Computed values

| formula | symmetry | method | result |
|---|---|---|---|
| C<sub>10</sub>H<sub>14</sub>FN<sub>5</sub>O<sub>5</sub> | P2<sub>1</sub> | r2SCAN+rVV10 | average C Bader charge 0.91 e; average H Bader charge 0.30 e; average O Bader charge -1.22 e; average N Bader charge -1.31 e; average F Bader charge -0.67 e |
| Sc<sub>2</sub>IrAuC | P4/mmm | DFT-r2SCAN | average Sc Bader charge 1.72 e; average Ir Bader charge -0.51 e; average Au Bader charge -1.42 e; average C Bader charge -1.50 e |
| europium scandium selenide EuSc2Se4 | Pnma | DFT-r2SCAN | average Eu Bader charge 1.49 e; average Sc Bader charge 1.81 e; average Se Bader charge -1.28 e |
| Au4In | C2/m | DFT-r2SCAN | average Au Bader charge -0.24 e; average In Bader charge 0.96 e |
| NdCuS<sub>2</sub> | P2<sub>1</sub>/c | DFT-r2SCAN | average Nd Bader charge 1.93 e; average Cu Bader charge 0.45 e; average S Bader charge -1.19 e |
| BaCu | Pnma | DFT-r2SCAN | average Ba Bader charge 0.97 e; average Cu Bader charge -0.97 e |
| FeSi4P4 | P1 | DFT-r2SCAN | average Fe Bader charge -0.02 e; average Si Bader charge 1.52 e; average P Bader charge -1.52 e |
| C2/c iron(II) metasilicate clinopyroxene | - | r2SCAN+U | average Fe Bader charge 1.50 e; average Si Bader charge 3.33 e; average O Bader charge -1.61 e |
| C<sub>26</sub>H<sub>26</sub>N<sub>2</sub>O<sub>3</sub>S | P1 | r2SCAN+rVV10 | average C Bader charge 0.06 e; average H Bader charge 0.08 e; average O Bader charge -1.42 e; average N Bader charge -1.31 e; average S Bader charge 3.43 e |
| CaRh2IrGa4 | R-3m | DFT-r2SCAN | average Ca Bader charge 1.39 e; average Rh Bader charge -0.85 e; average Ir Bader charge -1.01 e; average Ga Bader charge 0.33 e |
| LaZn<sub>2</sub>Ga<sub>2</sub> | I4/mmm | DFT-r2SCAN | average La Bader charge 1.46 e; average Zn Bader charge -0.18 e; average Ga Bader charge -0.55 e |
| Rb<sub>2</sub>ZrW<sub>3</sub>O<sub>12</sub> | R-3m | DFT-r2SCAN | average Rb Bader charge 0.93 e; average Zr Bader charge 2.72 e; average W Bader charge 3.20 e; average O Bader charge -1.18 e |
| EuGa2Se2S2 | Cccm | r2SCAN+rVV10 | average Eu Bader charge 1.52 e; average Ga Bader charge 1.19 e; average Se Bader charge -0.91 e; average S Bader charge -1.04 e |
| CsPOS<sub>2</sub> | Immm | r2SCAN+rVV10 | average Cs Bader charge 0.85 e; average P Bader charge 2.79 e; average O Bader charge -1.55 e; average S Bader charge -1.05 e |
| Cu<sub>2</sub>CdSiSeS<sub>3</sub> | Cm | DFT-r2SCAN | average Cu Bader charge 0.51 e; average Cd Bader charge 0.93 e; average Si Bader charge 2.51 e; average Se Bader charge -0.97 e; average S Bader charge -1.16 e |
| CaAl<sub>3</sub>Si | I4mm | DFT-r2SCAN | average Ca Bader charge 1.38 e; average Al Bader charge 0.40 e; average Si Bader charge -2.59 e |
| Na<sub>3</sub>AmCl<sub>6</sub> | R3 | r2SCAN+rVV10 | average Na Bader charge 0.88 e; average Am Bader charge 2.02 e; average Cl Bader charge -0.78 e |
| europium hexaboride | Pm-3m | DFT-r2SCAN | average Eu Bader charge 1.58 e; average B Bader charge -0.26 e |
| La<sub>3</sub>Rh<sub>4</sub>Zn<sub>7</sub> | C2/m | DFT-r2SCAN | average La Bader charge 1.44 e; average Rh Bader charge -1.07 e; average Zn Bader charge 0.00 e |
| Rb4Y3UTe8 | R-3m | r2SCAN+rVV10 | average Rb Bader charge 0.78 e; average Y Bader charge 1.89 e; average U Bader charge 1.72 e; average Te Bader charge -1.31 e |
| BiGe<sub>5</sub>Te<sub>4</sub> | I4/mmm | r2SCAN+rVV10 | average Bi Bader charge 0.08 e; average Ge Bader charge 0.30 e; average Te Bader charge -0.40 e |
| HfTaMo<sub>6</sub> | Amm2 | DFT-r2SCAN | average Hf Bader charge 1.14 e; average Ta Bader charge 0.53 e; average Mo Bader charge -0.28 e |
| Sr7Y6SeF30 | R-3 | DFT-r2SCAN | average Sr Bader charge 1.74 e; average Y Bader charge 2.36 e; average Se Bader charge -1.24 e; average F Bader charge -0.84 e |
| Y<sub>3</sub>MgNi<sub>2</sub> | P4/mmm | DFT-r2SCAN | average Y Bader charge 1.35 e; average Mg Bader charge -0.54 e; average Ni Bader charge -1.76 e |